Simulation summary

LaRu2Si2 (I4/mmm, tetragonal) by r2SCAN → phonon energy ħω below which 50% of the resistivity ρ(77 K) arises 14 meV
W2C (P-31m, trigonal) by PBEsol with spin–orbit coupling → phonon energy ħω below which 50% of the resistivity ρ(77 K) arises 13 meV